| crystal | theory | remark | bond dissociation enthalpy at 298 K [kJ/mol] |
|---|---|---|---|
| the gas-phase reaction BMe2(NMe2) → BMe(NMe2) + Me | r²SCAN-D4//PBE0-D3(BJ) | not checked against measurements | 390.5 |